Within HSE06, an Y-on-Bi substitution in rhombohedral Bi2Se3 [R-3m, #166] (remark: this method missed its lab check) is found to have an only stable charge of 0.00 e.
Interstitial Pt in ordered Ga0.5Al0.5Sb [P-4m2, #115] (ordered alloy) was studied in r2SCAN+rVV10 with HSE06 band edges (remark: a lower state may be missing; a further charge may be stable), where its only stable charge equals 0.00 e.